A Zn atom (bonded to 4 O at 1.91 to 2.07 Å) in amorphous InGaZnO4 of low density (5.24 g/cm³) (defect-free, quenched sample 6) was studied in r2SCAN with semicore states (remark: such values missed their lab check; a learned potential made the glass), where its quadrupole coupling C_Q of ⁶⁷Zn equals 36.0 MHz.